Calculated properties

YRhPtSi₂ in No. 119 was studied in BEEF-vdW, where its density of states within about 0.4 eV of the Fermi energy equals 0.530 states/eV per atom.

BaNb₅O₈ in No. 83 was studied in HISS, where its density of states within about 0.4 eV of the Fermi energy equals 0.123 states/eV per atom.

Within DFT (PBEsol), a tin-for-germanium substitution (Sn_Ge) in thortveitite-type Sc₂Ge₂O₇ (1 out of 6) is found to have an energy of substitution of 1.02 eV.

Within HSE12s, CsKNaP in No. 164 is found to have a calculated E_g^dir of 0.922 eV.

Within MACE-MPA-0 (machine-learned potential), BaPdSi in P213 is found to have a volume of 25.7 A^3/atom.

Mo substituting for W in V6WGe in Pm-3 (1 in 4) was studied in DFT (PBEsol), where its density of states within about 0.4 eV of the Fermi energy equals 0.929 states/eV per atom.

Within hybrid DFT (HSE06), a zinc-for-indium substitution (Zn_In) (site 6 of 7) in In₇P₅Sb₂ in No. 8 (1 out of 21) is found to have a calculated electronic gap between occupied and empty levels of 0.000 eV, a total magnetization of the cell of 0.999 μB and a maximum site-projected spin moment of 0.131 μB.

A neutral tellurium vacancy (V_Te) (site 5 of 5) in Ge₃Sb₂SeTe₅ in No. 8 (33-atom cell, μ_i = μ_i(pure element)) was studied in r²SCAN+SOC (remark: doubtful: it includes the strain energy of another functional's geometry), where its energy of formation equals 2.02 eV.

Within hybrid DFT (HSE06), TiPdCuIn (110) in No. 216 (film thickness 11.1 Å) is found to have a calculated electronic band gap of 0.00 eV.

Within r²SCAN+D3(BJ), InGa2TeSe2 in Cm is found to have a hole effective mass m_h* harmonically averaged over directions of 0.269 m0.

Within hybrid DFT (HSE06), Hf₃O in No. 182 is found to have a calculated electronic band gap of 0.00 eV.

Within DFT (r2SCAN), an yttrium-for-tungsten substitution (Y_W) in alpha-WP₂ (1 out of 12) is found to have a density of states within about 0.4 eV of the Fermi energy of 0.313 states/eV per atom.

NiAg₂Al₅ in No. 160 was studied in DFT (PBEsol), where its C33 equals 166.3 GPa, its C44 equals 42.23 GPa, its Voigt-Reuss-Hill Poisson ratio ν_VRH equals 0.326, its polycrystalline longitudinal sound velocity equals 5.355 km/s, its S-wave velocity of the polycrystalline material equals 2.718 km/s and its Debye temperature from elastic constants equals 364.9 K.

An arsenic-for-oxygen substitution (As_O) (4-fold site) in pyrochlore-type In₂Si₂O₇ (1 out of 28) was studied in r²SCANh, where its total magnetization of the cell equals 1 μB and its maximum site-projected spin moment equals 0.220 μB.

Neutral antisite platinum on the scandium sublattice (Pt_Sc) in Sc₂VPt₉ in No. 123 (supercell of 24 atoms) was studied in DFT (r2SCAN) (remark: doubtful), where its total magnetization of the cell equals 2.075 μB and its maximum site-projected spin moment equals 1.377 μB.

Within hybrid DFT (HSE06), the (101) surface of V2Sn in I4/mmm (12.1 Å film) is found to have a workfunction of 3.43 eV.